DFT results

[DFT-r2SCAN] strontium dicarbide [C2/m]: density = 3.19 g/cm³, energy relative to the most stable decomposition products = 8 meV per atom, cohesive energy = 5.81 eV per atom; vs measured: SrC2 (tetragonal, I4/mmm): density 3.2 g/cm³